Simulation summary

DD-RSH-CAM run on YAl3N4 (space group Cm), Mn on Al's site, an ordered alloy, on the 2a site with 4 N neighbours at a mean 1.95 Å finished: Mn–N nearest-neighbour bond length for charge +3 = 1.88 angstrom, Δr(Mn) from the lattice site, q = +3 = 0.10 angstrom, Mn–N nearest-neighbour bond length for charge +1 = 1.88 angstrom, Δr(Mn) from the lattice site, q = +1 = 0.13 angstrom, Mn–N nearest-neighbour bond length for charge 0 = 1.90 angstrom, Δr(Mn) from the lattice site, q = 0 = 0.08 angstrom